DFT results

formula	symmetry	functional	result
SmCuZnAs2	P3m1	DFT (r2SCAN)	elongation of the equilibrium shape 1; flatness of the equilibrium shape 1.029; share of the equilibrium shape on its main form of face 85 %; mean surface energy of the equilibrium shape 0.56 J/m²; formation energy of a 5 nm particle -0.723 eV per atom; sphericity of the equilibrium shape 0.84
orthorhombic InNi<sub>2</sub>Y<sub>2</sub>	Cmmm	r2SCAN+rVV10	elongation of the equilibrium shape 1.07; flatness of the equilibrium shape 1.01; share of the equilibrium shape on its main form of face 36 %; mean surface energy of the equilibrium shape 1.488 J/m²; formation energy of a 5 nm particle -0.299 eV per atom; sphericity of the equilibrium shape 0.95
orthorhombic ScSnZr<sub>2</sub>	Cmcm	DFT (r2SCAN)	elongation of the equilibrium shape 1.01; flatness of the equilibrium shape 1.644; share of the equilibrium shape on its main form of face 42 %; mean surface energy of the equilibrium shape 1.24 J/m²; formation energy of a 5 nm particle -0.207 eV per atom; sphericity of the equilibrium shape 0.88
orthorhombic HfIrSi	Pnma	DFT (r2SCAN)	elongation of the equilibrium shape 1; flatness of the equilibrium shape 1.04; share of the equilibrium shape on its main form of face 31.7 %; mean surface energy of the equilibrium shape 2.26 J/m²; formation energy of a 5 nm particle -0.883 eV per atom; sphericity of the equilibrium shape 0.96
rock salt scandium monosulfide	-	DFT (r2SCAN)	elongation of the equilibrium shape 1; flatness of the equilibrium shape 1; share of the equilibrium shape on its main form of face 100 %; mean surface energy of the equilibrium shape 0.588 J/m²; formation energy of a 5 nm particle -2.011 eV per atom
trigonal BaCu<sub>2</sub>GeS<sub>4</sub>	P3<sub>1</sub>21	r2SCAN+rVV10	elongation of the equilibrium shape 1; flatness of the equilibrium shape 1.032; share of the equilibrium shape on its main form of face 33 %; mean surface energy of the equilibrium shape 0.70 J/m²; formation energy of a 5 nm particle -0.859 eV per atom; sphericity of the equilibrium shape 0.95
tetragonal calcium monofluoride	P4/nmm	r2SCAN+rVV10	elongation of the equilibrium shape 1.06; flatness of the equilibrium shape 1; mean surface energy of the equilibrium shape 0.57 J/m²; formation energy of a 5 nm particle -3.070 eV per atom; sphericity of the equilibrium shape 0.89
orthorhombic titanium diphosphide	Pnma	DFT (r2SCAN)	elongation of the equilibrium shape 1.06; flatness of the equilibrium shape 1.02; share of the equilibrium shape on its main form of face 23.8 %; mean surface energy of the equilibrium shape 1.17 J/m²; formation energy of a 5 nm particle -0.754 eV per atom; sphericity of the equilibrium shape 0.95